Formula	Symmetry	System	lab value	Functional	Remark	Result
hcp Pt	P63/mmc	Au substituting for Pt, 1 in 36	-	PBE	-	substitution energy 0.29 eV
Bi$_2$Te$_2$S	R3m	freestanding sheet, 3 layers	-	PBE+D3(BJ)	-	cleavage energy 0.54 J/m2
Hf3InN4	Pm-3m	Zr substituting for Hf, 1 in 24	-	PBEsol	doubtful	substitution energy -0.20 eV
In3AlP2Sb2	R3m	neutral Al vacancy, 32-atom cell	-	PBE	doubtful	net spin moment of the cell 0.000 μB; largest spin moment on one atom 0.000 μB
AlInP$_2$	P-4m2	-	-	GFN1-xTB (tight binding)	-	elastic Debye temperature 331.7 K
t-ZrO$_2$ (1 0 0) surface	-	7.1 Å film	ZrO2 (tetragonal, P42/nmc): mean surface energy = 0.9 J/m² (powder, nanostructure, surface enthalpy, nanocrystalline, area from XRD crystallite size, oxide melt solution calorimetry)	PET-OMat-S+D3(BJ) (machine-learned potential)	-	surface energy 1.35 J/m2
Ag3W	Fm-3m	-	-	revPBE	-	energy of formation 0.87 eV/atom
SnSiGe$_2$ (1 0 0) surface	C2/m	13.7 Å film, hydrogen-capped	-	LDA	doubtful: the gap is so narrow that the bands may be crossed or inverted	computed smallest direct gap 0.051 eV
HfTaTiRuO8	P-1	-	-	SevenNet-0 (machine-learned potential)	-	elastic Debye temperature 456.3 K
Sn$_3$S$_2$Se$_4$	Cm	freestanding sheet, 1 layer	-	PBE+D3(BJ)	-	cleavage energy 0.35 J/m2
Fe2CoNi	P4/mmm	(110) surface, 6.2 Å film	-	PBE	-	surface energy 1.95 J/m2
Co2AsI	P-6m2	(11-20) surface, 9.0 Å film	-	PBE	-	work function 4.55 eV
HfZrC$_2$ (1 1 0) surface	P4/mmm	4.6 Å film	-	LDA	-	work function 3.29 eV
YCI	-	$\mathrm{V_{C}}^{0}$ defect in a sheet, 24-atom cell, from the pure elements	-	PBEsol	-	defect formation energy 0.38 eV
Mo$_4$SSe$_7$	P3m1	$\mathrm{Sb_{Mo}}$ defect (site 1 of 4), 8.33% Sb	-	r2SCAN+D3(BJ)	-	lattice constant a 3.337 Å; lattice constant c 25.68 Å; mean distance from the doped site to its 6 nearest neighbours 2.661 Å; change in volume per atom 2.553 %
HfC	-	(001)-oriented film, about 12 Å thick, with Zr for the outermost Hf	-	PBEsol	-	density of states within about 0.2 eV of the Fermi level 0.158 states/eV per atom
CdO	Fm-3m	-	-	rSCAN	-	density of states within about 0.4 eV of the Fermi level 0.026 states/eV per atom
scheelite-type CaSeO$_4$	-	$\mathrm{V_{Se}}^{0}$ defect, 24-atom cell	-	HSEsol	doubtful	computed widest gap near the Fermi level 2.498 eV
ZrSnO$_4$	P-3m1	$\mathrm{P_{O}}$ defect (next to 3 Sn), 1 in 16	-	PBEsol	-	net spin moment of the cell 1 μB; largest spin moment on one atom 0.234 μB
Ga$_2$S$_2$Te (1 0 0) surface	I4$_1$md	14.5 Å film	-	PBE	-	ionization energy 5.33 eV
In$_3$GaSe$_4$	Cm	freestanding sheet, 2 layers	-	LDA	-	computed smallest direct gap 0.995 eV
MnPtS$_4$	P2/m	-	-	PBE	-	largest spin moment on one atom 2.834 μB
KLiAg$_6$Se$_4$	Cm	-	-	PET-OMAD-S (machine-learned potential)	-	energy of formation -0.33 eV/atom
Si$_2$CGe (1 0 0) surface	Pmn2$_1$	8.4 Å film	-	PBEsol	-	electron affinity 4.51 eV
orthorhombic FeSe$_2$ (0 1 0) surface	-	5.8 Å film	-	PBEsol	doubtful: it includes the strain energy of another functional's geometry	surface energy 1.19 J/m2
Ag$_4$In$_2$SnSb	Pmm2	-	-	PBE	-	lattice constant a 4.532 Å; lattice constant b 6.129 Å; lattice constant c 6.540 Å
BaCdSbF (1 0 0) surface	P4/nmm	7.0 Å film	-	r2SCAN+D3(BJ)	-	ionization energy 3.35 eV
KYS$_2$ (11-20) surface	R-3m	10.1 Å film	-	r2SCAN+D3(BJ)	-	ionization energy 4.65 eV
In$_2$GaB$_3$Al$_2$P$_8$	Pm	-	-	PBEsol	-	energy of formation -0.14 eV/atom
Mg3Zn2O5	I4/mmm	In substituting for Zn, 25% In	-	r2SCAN	doubtful	net spin moment of the cell 0.280 μB; largest spin moment on one atom 0.039 μB
VSi5C6	P-4m2	Sb substituting for Si (site 3 of 3), 20% Sb	-	PBEsol	-	density of states within about 0.4 eV of the Fermi level 0.326 states/eV per atom
cubic ScN (0 0 1) surface	-	11.3 Å film	-	r2SCAN	-	surface energy 1.37 J/m2